Crystal, Symmetry, System, Functional, Remark, Result
monoclinic (P21/c) HfO2 with Ba on 6.25% of the cation sites and compensating vacancies on 3.12% of the O sites, -, "clamped to the polar phase's (111) plane at +2% biaxial strain, in its own lowest orientation, one quasi-random Hf30Ba2O62 cell", GGA-PBEsol, not checked against measurements; the monoclinic phase is strongly distorted, "mean static permittivity (at fixed strain) 26.7; static permittivity normal to the film (at fixed strain, with its long axis at about 55° to the film's normal, its twofold axis at about 55° to the film's normal and the normal within its acute angle) 22.3; mean optical permittivity 4.86; lowest principal static permittivity (at fixed strain) 19.1; middle principal static permittivity (at fixed strain) 24.1; highest principal static permittivity (at fixed strain) 37.0"
HCO adsorbed on Mo(321) precovered with 3.6 N(CH3)2 per nm², -, 1.11 nm² cell, optB88-vdW//rev-vdW-DF2, the same calculation in rev-vdW-DF2 missed its lab check on clean surfaces, "formation energy (against CH4(g), H2O(g) and H2(g)) 0.29 eV; change in adsorption energy from the clean surface (positive if weaker) 0.13 eV"
AlTa2C, No. 194, "Ag diffusion via vacancies, on Al's site, paired with a vacancy of Al", optB86b-vdW on r2SCAN geometries, not checked against measurements, solute-vacancy binding energy (positive if they attract) -0.11 eV
4H-carborundum, -, "H_i–Be_Si center, 4H polytype, charge 0, spin 1/2, on the quasi-cubic site of Si, about C1 symmetry, nucleus: H with 1 C at 1.08 Å, part of the defect, 2.45 Å from the atom with the most spin", HSE, -, isotropic ¹H hyperfine coupling a 0.80 MHz; axial ¹H hyperfine coupling b (A∥ = a + 2b) 2.15 MHz; net spin on the atom (in its Voronoi cell) 0.005 electrons
calcium difluoride, No. 225, "point defect La_Ca, net spin 0 μB at charge +1 and 1 μB at charge 0", HSE, from an extrapolated curve; such values missed their lab check, "relaxation energy (charge 0, from the geometry of charge +1) 1.43 eV; Huang Rhys factor (charge 0, from the geometry of charge +1) 34"
intermediate in the aqueous oxidation of the Si-Si bond of Si(OH)3-Si(SiH3)3 (a cluster model of silicon) by H2O2, -, "3 further explicit waters, etchant at 1 mol/L, multistep oxidation; at this point: adduct", B3LYP-D4/C-PCM, -, Si-Si distance (bond to the leaving group) 2.355 Å
an O vacancy near the interface of amorphous SiO2 on β-Ga2O3(-201), -, "3.1 Å into the amorphous SiO2 from interface 2, at a site bonded to 2 Si, Fermi level at the VBM of β-Ga2O3, against O2 molecules", r²SCAN, one site in one model; not checked against measurements, formation energy (charge 0) 5.43 eV
CCHCHCC* dissociation into CHCHC* and C2* on the Si/Ti-terminated Ti5Si3(0001) surface, -, -, RPBE//rev-vdW-DF2, the program warned about an electronic state, activation barrier from the adsorbed reactant 1.03 eV
Co substituting for Al at the coincidence interface of Al3Sc(111) with N-terminated WC-type TaN(0001), -, "one solute atom per 0.87 nm², matched at 1:4 surface cells, rotated by 0°, TaN strained by -1.6% and -1.6%", r²SCAN, "not checked against measurements; an idealized interface, with no sites tried inside the TaN", segregation energy from a substitutional site in bulk Al3Sc (negative if bound) (most stable site) -0.07 eV
amorphous ZrO2 on amorphous Al2O3, -, Zr atom (bonded to 6 O at 2.04 to 2.16 Å; 2.4 Å from the defect's centre; 2.8 Å into the amorphous ZrO2 from the interface) at an O vacancy (charge +2; 1.9 Å into the amorphous ZrO2 from the interface) in a stack, r2SCAN ΔSCF on HSE06 geometries, atoms' shifts narrowly missed their lab check; one small model of the interface; includes a wider rearrangement of the stack; atoms move off their sites; the defect has rebonded away from its first site, core-level Zr 3d binding-energy shift (relative to the same atom without the defect) 0.44 eV
"rearranged form of fluorinated α-Al2O3(1-102), with terminal F and bridging F, after replacing 0.8 O per nm² by 2 F each", -, "reaction O(surface) + F2(g) → 2 F(surface) + 1/2 O2(g), 1.22 nm² cell", rev-vdW-DF2//r2SCAN+rVV10, "not checked against measurements; a rebuilt layer, which a real surface needn't reach", mean reaction energy (from zero up to this coverage) -4.57 eV
amorphous In-Ga-Zn oxide (In:Ga:Zn = 2:1:3), -, "O atom (neighbours Zn at 2.04 Å (which has 5 O), In at 2.07 Å (4 O), In at 2.12 Å (5 O), Zn at 2.14 Å (5 O); 2.73 Å from the defect) at an O vacancy (charge 0; the missing O was bonded to 2 In and 1 Zn; nearest metals In at 1.7 Å, In at 2.2 Å, Zn at 2.4 Å, In at 3.0 Å and In at 3.1 Å), 1 eV broadening, energy scale calibrated to ZnO's measured peak", r2SCAN with half a core hole, such values missed their lab check; a learned potential made the glass, onset of the O K-edge absorption (where the cross-section reaches 0.25 Mb) 530.78 eV; centroid of the O K-edge absorption (over 528 to 548 eV) 538.50 eV; peak energy of the O K-edge absorption (1st of 3 peaks) 533.3 eV; peak energy of the O K-edge absorption (2nd of 3 peaks) 535.1 eV; peak energy of the O K-edge absorption (3rd of 3 peaks) 537.6 eV
monoclinic zirconium(IV) oxide, -, "point defect Rh_Zr, charge 0, spin 1/2, about C1 symmetry, nucleus: Zr with 7 O at 2.07 to 2.27 Å, 3.61 Å from the atom with the most spin", r2SCAN on HSE06 geometries, hardly checked against measurements for such a metal; the isotropic part lacks core polarization; in a test radical the isotropic part was over 25% off the all-electron value, axial ⁹¹Zr hyperfine coupling b (A∥ = a + 2b) -1.10 MHz
"single platinum adatom at the B-type step edge, with its triangular microfacet, on hafnium (0001)", -, -, RPBE, the same calculation in r2SCAN+rVV10 missed its lab check on metal adatoms; the program warned about an electronic state, "adsorption energy at the step's foot, from the free atom (negative if bound) -7.111 eV"
"post-reactive complex for TaH(CH3)3Cl + AlH3 → TaH2(CH3)3 + AlH2Cl (ligand exchange, gas phase)", -, singlet, ωB97X-D3(BJ), -, Al-Cl distance (bond that the reaction forms) 2.14 Å; Al-Cl Mayer bond order (bond that the reaction forms) 1.08
"gallium zinc oxide (amorphous, 1 Ga per 2 Zn)", -, "O atom (of a hydroxyl; neighbours Zn at 2.01 Å (which has 4 O), Zn at 2.04 Å (4 O), Zn at 2.05 Å (4 O); H at 0.969 Å; 0.97 Å from the defect) at interstitial H (charge +1; as a hydroxyl; nearest metals Zn at 2.4 Å, Zn at 2.5 Å, Zn at 2.6 Å, Zn at 3.2 Å and Zn at 3.2 Å)", LAK on r2SCAN geometries, such values missed their lab check; a learned potential made the glass, quadrupole coupling C_Q of ¹⁷O -6.58 MHz; field-gradient asymmetry η 0.45
"In-Ga-Zn oxide (amorphous, 5:1:6 metal atomic ratio)", -, "Ga atom (bonded to 5 O at 1.82 to 2.16 Å), defect-free, quenched sample 6", r²SCAN, such values missed their lab check; a learned potential made the glass, quadrupole coupling C_Q of ⁷¹Ga 16.7 MHz; field-gradient asymmetry η 0.79
amorphous form of Ga2O3, -, "Ga atom (bonded to 4 O; 3.41 Å from the defect) at an O vacancy holding one H (charge +1; as H on metal; the missing O was bonded to 3 Ga; nearest metals Ga at 2.0 Å, Ga at 2.0 Å, Ga at 2.2 Å, Ga at 3.1 Å and Ga at 3.3 Å)", r²SCAN, "not checked against measurements; a learned potential made the glass; without the cell's charged background, about 0.2 eV higher per unit of positive charge; with the core hole its sign may differ", initial-state Ga 1s binding-energy shift (relative to its element's mean in the defect-free film) 0.26 eV; initial-state Ga 1s binding-energy shift (relative to the same atom without the defect) 0.05 eV
m-hafnium(IV) oxide, -, "Y_Hf–Y_Hf center, charge -1, spin 1/2, about C1 symmetry, nucleus: O with 1 Hf at 2.09 Å and 2 Y at 2.26 to 2.33 Å, with the most spin", HSE, "a lower, rearranged state exists", isotropic ¹⁷O hyperfine coupling a -41.3 MHz; axial ¹⁷O hyperfine coupling b (A∥ = a + 2b) -122 MHz; quadrupole coupling eQVzz/h of ¹⁷O -15.2 MHz; field-gradient asymmetry η 0.18; net spin on the atom (in its Voronoi cell) 0.831 electrons; net s spin on the atom (in its PAW sphere) 0.011 electrons
gas-phase dissociation Nb(tBu)Cl4⁻ → NbCl4 + tBu⁻, -, -, ωB97M-V//ωB97X-D3(BJ), not checked against measurements, dissociation energy at 0 K 4.22 eV
Ag_1 on Nb(110), -, -, r2SCAN+rVV10, this method missed its lab check on metal adatoms, adsorption energy from the free atom (negative if bound) -3.166 eV
amorphous Ga-Zn oxide (Ga:Zn = 2:1), -, "Zn atom (bonded to 4 O; 2.58 Å from the defect) at interstitial H (charge -1; as a hydroxyl; nearest metals Ga at 2.5 Å, Zn at 2.6 Å, Ga at 2.7 Å, Zn at 2.7 Å and Zn at 2.9 Å)", r²SCAN, such values missed their lab check; a learned potential made the glass; metals trap two of the electrons; includes a lasting rearrangement of the glass, quadrupole coupling C_Q of ⁶⁷Zn -10.4 MHz; field-gradient asymmetry η 0.84
interstitial H near the interface of amorphous Al2O3 on ZnO(11-20), -, "4.2 Å into the amorphous Al2O3 from interface 2, bonded to 1 O at charge +1, bonded to 1 Al at charge -1", HSE, one site in one model; one charge is only metastable; includes a wider rearrangement of the stack; not converged with the cell's size; this method missed its lab check; includes rebonding, mass-weighted displacement ΔQ between the charge states (+1/-1) 16.7 amu^½ Å
gaseous Co(CO)(NO), -, name: carbonyl(nitrosyl)cobalt, G0W0@ωB97X-D3(BJ)//ωB97X-D3(BJ), not checked against measurements; spin-contaminated, "binding energy of occupied level 13 (counted from the highest, with levels of like energy grouped) 15.8 eV; binding energy of occupied level 14 (counted from the highest, with levels of like energy grouped) 16.2 eV; binding energy of occupied level 15 (counted from the highest, with levels of like energy grouped) 16.4 eV; binding energy of occupied level 16 (counted from the highest, with levels of like energy grouped) 17.0 eV; binding energy of occupied level 17 (counted from the highest, with levels of like energy grouped) 19.5 eV; binding energy of occupied level 18 (counted from the highest, with levels of like energy grouped) 20.3 eV"